SrCa2YPt [P4/mmm], neutral missing Sr atom, supercell of 30 atoms / hybrid DFT (HSE06) / density of states N(E) averaged over approximately EF ± 0.4 eV 0.643 states/eV per atom